[r²SCAN+D3(BJ)] La2CdSi (space group Fm-3m): density of states within about 0.2 eV of the Fermi level = 0.625 states/eV per atom, mean Fermi velocity = 3.873 10⁵ m/s
[rVV10] Zr2SiAsTe2 (space group P-4m2): density of states within about 0.2 eV of the Fermi level = 0.271 states/eV per atom
[DFT (LDA)] VTiS2Te2 (space group P-6m2, hexagonal), same cell size and shape as TiMoS2Te2: density of states within about 0.2 eV of the Fermi level = 1.008 states/eV per atom, spin polarisation near the Fermi level = 8.09 %, largest spin moment on one atom = 0.576 μB
[PBEsol+SOC] HgNi2FeN (space group P4/mmm, tetragonal), same cell size and shape as FeNi2ZnN: density of states within about 0.2 eV of the Fermi level = 0.852 states/eV per atom, largest spin moment on one atom = 1.946 μB, largest orbital moment on one atom, in size = 0.049 μB
[WC] Ta6PdSb (space group Pm-3): density of states within about 0.2 eV of the Fermi level = 1.444 states/eV per atom
[hybrid DFT (HSE06)] Mg2IrCu3 (space group R-3m): density of states within about 0.2 eV of the Fermi level = 0.330 states/eV per atom
[DFT-PBEsol] NiMgSi (space group P4/nmm, tetragonal): density of states within about 0.2 eV of the Fermi level = 0.508 states/eV per atom
[DFT (r2SCAN)] Mo2TiSi3 (space group Amm2), -1.5% uniaxial strain along [010]: density of states within about 0.2 eV of the Fermi level = 0.134 states/eV per atom, energy relative to the unstrained cell = 3.188 meV/atom, uniaxial stress, positive in tension = -4.910 GPa